Calculations on the gas-phase reaction MoO2Br2 + Si(OH)3(Si(OH)3) → MoO2(Si(OH)3)Br + SiBr(OH)3 (second reactant: a molecular model of an oxygen vacancy, which is an Si-Si bond; surface modeled: silica) with ωB97X-D3(BJ) yield a length of the new silicon–bromine bond in the second reaction product of 2.22 Å, a MBO of the newly formed Si–Br bond in product 2 of 1.10 and a Si Hirshfeld charge (product 2) of 0.51 e.